{"compound": "Sc3Au2Ga4", "space_group": "C2/m", "system": "Ge dopant on a Ga site (Ge_Ga) (next to 1 Au and 2 Ga), substitution level 1/16", "method": "SevenNet-l3i5 (machine-learned potential)", "energy of substitution [eV]": 0.02}
{"compound": "Cd3STe2", "space_group": "P1", "system": "I dopant on a Te site (I_Te) (site 1 of 4), substitution level 1/8", "method": "r2SCAN", "energy of substitution [eV]": 0.56}
{"compound": "CdHg2ZnTe4", "space_group": "P-42m", "system": "Ga substituting for Zn, 1 in 4", "method": "r2SCAN", "remark": "doubtful", "energy of substitution [eV]": 0.72}
{"compound": "La2Pt4InSi3", "space_group": "C222", "system": "Zn dopant on a Si site (Zn_Si) (4-fold site), substitution level 1/9", "method": "SevenNet-0 (machine-learned potential)", "energy of substitution [eV]": -0.10}
{"compound": "PtPdNi2Si2", "space_group": "P4mm", "system": "Cu dopant on a Ni site (Cu_Ni), substitution level 1/8", "method": "rVV10", "remark": "doubtful: it includes the strain energy of another functional's geometry", "energy of substitution [eV]": 1.09}
{"compound": "Cr23C6", "space_group": "Fm-3m", "system": "Al dopant on a Cr site (Al_Cr) (4-fold site), substitution level 1/23", "method": "PET-OMat-S (machine-learned potential)", "energy of substitution [eV]": -0.07}
{"compound": "hexagonal pentaniobium trisilicide", "system": "As dopant on a Nb site (As_Nb) (8-fold site), substitution level 1/20", "method": "PET-OMat-S (machine-learned potential)", "energy of substitution [eV]": 1.99}
{"compound": "LaPt4Ag", "space_group": "F-43m", "system": "Ni dopant on a Pt site (Ni_Pt), substitution level 1/16", "method": "r2SCAN", "energy of substitution [eV]": 0.75}